Calculations on Na<sub>2</sub>Se (sodium selenide) (P6<sub>3</sub>/mmc) with evGW0 yield a calculated energy gap of 4.06 eV.
Calculations on a (01-12) slab of Al2 O9 V4 (P-3c1) with r2SCAN yield a VBM depth below vacuum of 4.07 eV.
With r2SCAN+rVV10, we obtain for Cd31 Hg5 Se8 Te28 (P-4m2) a net magnetic moment μ of 0.00 Bohr magnetons per atom.
Calculations on alpha-gadolinium sesquisulfide with HSE06 yield a calculated energy gap of 1.35 eV. As measured, Gd2S3 (phase not stated) has a band gap of 2.55 eV.